PBEsol+SOC run on Co5Ir (C2/m) finished: density of states within about 0.2 eV of the Fermi energy = 1.337 states/eV per atom, max. atomic spin moment ms = 1.621 μ_B, max. abs. orbital moment on a single atom = 0.087 μ_B
MACE-MPA-0 (machine-learned potential) run on NaLi2YAs2 (P-3m1) finished: cell volume per atom = 19 Å³/atom